Computed values

clean (111) surface of iridium, surface Ir atom (bonded to 9 Ir, and to O of the adsorbate; level with the adsorbate-free surface's top heavy atom) beside intact adsorbed H2O, adsorbate coverage of 0.98 per nm² by r2SCAN+rVV10 → smallest bond length d(Ir–Ir) 2.69 Å, maximum Ir–Ir bond length 2.74 Å, Ir(surface)-O(adsorbate) bond distance 2.26 Å